First-principles data

## monoclinic hafnium dioxide (P21/c), F–Nb defect pair (F_{O}–Nb_{Hf}), charge +1, spin 1/2, on the O site with 3 Hf at a mean 2.08 Å, about C1 symmetry, nucleus: Nb with 6 O at 1.99 to 2.21 Å and 1 F at 2.22 Å, part of the defect and with the most spin
PBEsol on HSE06 geometries results
remark: transition-metal guests' couplings missed their lab check; the orbital term is left out, and may be large
anisotropic hyperfine constant b of ⁹³Nb (A∥ = a + 2b): -101 MHz

## elementary step Ru(acac)2(CO)2(ads) → Ru(acac)(CO)2(ads) + acac(ads) on C2H5-precovered Ru(0001) (4.4 C2H5/nm²), 1.59 nm² cell, acac: acetylacetonate
RPBE//rev-vdW-DF2 results
remark: the layer rearranges into a higher form than its reference, and a lower one may exist; the search may have missed a lower arrangement of the layer; a lower path may have been missed; any barrier to entering the layer is left out
transition-state energy relative to the gas-phase reactant: 4.72 eV

## 4H-silicon carbide (P63mc), Ga–vacancy defect pair (Ga_{Si}–v_{Si}), on a hexagonal Si lattice site and a quasi-cubic Si lattice site, respectively, total spin moment 3 μB in the -2 charge state and 2 μB in the -3 charge state
DD-r2SCAN results
remark: the spin is unsure; the pair isn't bound at some charges; such barriers missed their lab check, and real ones can be far lower
Marcus barrier for conduction-band electron capture by the -2 charge state: 0.08 eV

## monoclinic zirconium oxide (P21/c), Si–O defect pair (Si_{Zr}–O_{i}), charge -1, spin 1/2, about C1 symmetry, nucleus: O with 3 Zr at 2.01 to 2.16 Å and 1 O at 2.29 Å, 2.29 Å from the atom with the most spin
HSE06 results
remark: this charge is never the stable one
principal component of A(¹⁷O) with the smallest absolute value: -0.01 MHz
intermediate-magnitude principal value of the ¹⁷O hyperfine tensor: -0.17 MHz
largest-magnitude principal value of the ¹⁷O hyperfine tensor: -14.4 MHz
core-polarization contribution to the ¹⁷O isotropic hyperfine coupling constant: 3.76 MHz

## hexagonal lanthanum(III) oxide, Co replacing La, overall spin moment 3 μB when the defect charge is -1, 2 μB when it is -2, metastable arrangement when it is -2
HSE06 results
remark: it has rearranged away from the named sites; the carrier changes its orbital on the way; a real capture probably passes through an excited state; one vibration describes it poorly; from an extrapolated curve; such barriers missed their lab check, and real ones can be far lower
classical electron trapping barrier from configuration-coordinate potential energy curves, defect charge -1 before capture: 0.06 eV
Marcus barrier for conduction-band electron capture by the -1 charge state: 0.04 eV

## clean Cu(111), O atom (in OH; bonded to H, and to 3 Cu of the surface) of the adsorbed product of the step H2O → OH* + H* (H2O dissociates at a bond to H), coverage 1.14 × 10¹⁴ cm⁻²
RPBE ΔSCF on r2SCAN+rVV10 geometries results
remark: not checked against measurements; the product may have lower forms
O 1s BE shift from O with 2 bonded H neighbors in H2O vapor (WF of the adsorbate-free surface added): -4.09 eV

## amorphous In-Ga-Zn-O (In:Ga:Zn = 1:2:1), Zn atom (bonded to 4 O at 1.92 to 2.03 Å), quenched structure 8, no defects
r2SCAN with semicore states results
remark: such values missed their lab check; a learned potential made the glass; the sign means little, as η is near 1
⁶⁷Zn quadrupolar coupling constant C_Q: -18.0 MHz

## O vacancy with added H and OH near the interface of SiO2 on Si(001) (model 2), 0.8 Å on the silicon side of interface no. 1
HSE06 results
remark: one site in one model
net magnetic moment (spin only) in charge state 0: 0.00 μB

## alpha-aluminium oxide, interstitial W atom, total magnetic moment 0 μB for q = +4 and 1 μB for q = +3
HISS results
remark: the same atoms are lower as another defect; a lower electronic state was found; one charge is never the lowest (negative U); the spin is unsure; it has rearranged away from the named sites; such values missed their lab check
Franck–Condon energy E_FC in final charge state +4, from the ground-state geometry of initial charge state +3: 1.27 eV
electron–phonon coupling strength (Huang–Rhys factor) in charge state +4, from the geometry of charge state +3: 28
effective mode energy in charge state +4, one-dimensional +4/+3 configuration coordinate: 36 meV
Franck–Condon energy E_FC in final charge state +3, from the ground-state geometry of initial charge state +4: 1.24 eV
electron–phonon coupling strength (Huang–Rhys factor) in charge state +3, from the geometry of charge state +4: 27
effective mode energy in charge state +3, one-dimensional +4/+3 configuration coordinate: 37 meV

## amorphous In-Ga-Zn-O (In:Ga:Zn = 5:1:6), metal with a share of the trapped electrons at interstitial H (charge -1; with two electrons trapped on metals)
LAK ΔSCF on r2SCAN geometries results
remark: not checked against measurements; a learned potential made the glass; most sites may ionize in a larger cell; some sites aren't minima in HSE06; most sites include a lasting rearrangement of the glass; most sites are probably less stable than at charge +1
dispersion (1 s.d.) of indium 3d core-level shifts among the 34 such sites occupied by indium: 0.19 eV
dispersion (1 s.d.) of zinc 2p core-level shifts among the 12 such sites occupied by zinc: 0.26 eV

## reaction Ir(CH2CHCH2)(CO)3(g) + 1/3 NH3(g) → Ir(s) + 3/2 C2H2(g) + 3 CO(g) + 3/2 H2(g) + 1/6 N2(g)
r2SCAN+rVV10//rev-vdW-DF2 results
remark: this method missed its lab check, putting depositions too far uphill
electronic energy change of the reaction, ΔE: 6.01 eV
Δ_rG at 200 °C, p_i = 1 bar for every gas: 2.24 eV
Δ_rG at 300 °C, p_i = 1 bar for every gas: 1.57 eV
Δ_rG at 400 °C, p_i = 1 bar for every gas: 0.90 eV

## Rh atom dissolved interstitially in amorphous MgSiO3, charge state +1, E_F at midgap, averaged over the lowest-energy site of each cell
HSE06 on r2SCAN geometries results
remark: not checked against measurements; a learned potential made the glass; the glass settled further in some cells
solution energy relative to a free Rh atom: -2.53 eV

## bixbyite indium sesquioxide (Ia-3), Os replacing In, 6-fold O-coordinated In site, mean distance 2.18 Å, total magnetic moment 3 μB for q = +2 and 2 μB for q = +1
HISS results
remark: the host also self-traps holes; such barriers missed their lab check, and real ones can be far lower
classical thermal barrier for hole capture from the 1D configuration-coordinate model, starting charge state +1: 0.80 eV
activation barrier for capture of a hole at charge +1, Marcus model: 0.77 eV

## an extra Sb atom in phosphosilicate glass with one P to eight Si, mean over cells' lowest sites
PBEsol on r2SCAN geometries results
remark: not checked against measurements; the glass is a bond-switching model
(+2/+3) thermodynamic transition level above the valence band edge: 0.70 eV
(+1/+2) thermodynamic transition level above the valence band edge: 1.51 eV

## amorphous In-Ga-Zn-O (In:Ga:Zn = 3:1:2), O atom (bonded to 4 In; 3.21 Å from the defect) at interstitial H (charge +1; as a hydroxyl; nearest metals Zn at 2.5 Å, In at 2.5 Å, In at 2.8 Å, In at 2.9 Å and Ga at 2.9 Å)
LAK on r2SCAN geometries results
remark: such values missed their lab check; a learned potential made the glass
¹⁷O NMR quadrupolar coupling parameter C_Q: -1.49 MHz

## sinoite (disilicon dinitride oxide), F replacing O, overall spin moment 1 μB when the defect charge is 0, 0 μB when it is -1, metastable arrangement when it is 0
r2SCAN + one-dimensional multiphonon theory with HSE06 coupling results
remark: one charge is never the lowest (negative U); it has rearranged away from the named sites; one vibration describes it poorly; from an extrapolated curve; other routes probably dominate; near or past the s-wave limit, so it only shows fast capture; such values missed their lab check badly, and real capture can be far faster
σ_p (direct multiphonon, 300 K, q = -1): 2.4e-13 cm²